Calculated properties

Within PET-OMAD-S (machine-learned potential), trigonal InGa₂N₂Bi (space group P3m1, No. 156) is found to have an elastic constant C11 of 149.8 GPa, an elastic constant C12 of 62.85 GPa, an elastic constant C13 of 30.78 GPa, an elastic constant C33 of 122.2 GPa and an elastic constant C44 of -6.65 GPa.
hexagonal TaN (space group P6₃/mmc, No. 194) was studied in AM05 (remark: doubtful), where its mean Fermi velocity equals 4.910 10⁵ m/s.
Within LDA, In (space group P63/mmc) is found to have a density of states within about 0.2 eV of the Fermi level of 0.445 states/eV per atom.
Within r2SCAN+rVV10, an isolated sheet of GeSb₂SeTe₃ (remark: doubtful) is found to have an electron affinity of 3.9 eV.